Simulation summary

B2 GaCo (Pm-3m, #221); r2SCAN; bulk modulus B0 201 GPa
Ga₃AlZn₄Sc₂ (C222, #21); PBEsol; ΔEf -0.30 eV per atom
RbC₂O₂ (C2/m, #12); PBEsol; calculated band-gap energy 2.65 eV
MoVSi₄ (C2/m, #12); PET-OMAD-S (machine-learned potential); lowest optical-branch frequency at the BZ center (negative for an imaginary mode) 222.4 cm⁻¹